First-principles data

crystal & symmetry & method & average plasma frequency ω_p [eV] \\
\hline
cubic MgAuSb & F-43m & r2SCAN, from the Fermi surface & 2.59 \\
tetragonal Re2Cu8Al5 & I4/mmm & r2SCAN+rVV10, from the Fermi surface & 4.98 \\
tetragonal Sr3Nb2O7 & I4/mmm & r2SCAN+rVV10, from the Fermi surface & 3.51 \\
Cs6PtPb8 & R-3 & r2SCAN+rVV10, from the Fermi surface & 1.68 \\
monoclinic Lu4CuTe8 & Pm & r2SCAN+rVV10, from the Fermi surface & 3.60 \\
orthorhombic V2Mn3Si2 & Immm & r2SCAN, from the Fermi surface & 3.08 \\
Pd3S & Cmcm & r2SCAN+rVV10, from the Fermi surface & 2.71 \\
tetragonal Hf2NbSb & I-4 & r2SCAN, from the Fermi surface & 1.72 \\